DFT results

Compound, Symmetry, Method, Result
WNi2Pd2, Cm, PBEsol, electronic density of states near the Fermi level (within about 0.4 eV) 0.887 states/eV per atom; arithmetic mean of the Voigt and Reuss shear moduli 92.85 GPa; Young's modulus (Voigt–Reuss–Hill average) 247.8 GPa; highest zone-center phonon frequency of the computed cell 244.9 cm-1; WPd4–WNi4 mixing energy (I4/m endmembers as reference) 51.49 meV per atom; Poisson's ratio (Hill) 0.334
K2AuCoO4, Pm, mBEEF, net magnetization 0.00 μ_B/atom